crystal  symmetry  method  InGa₃Sb₃As–AlGa₃Sb₃As mixing energy (Amm2 endmembers as reference) [meV/atom]
AlInGa6Sb6As2  Imm2  r²SCAN  1.241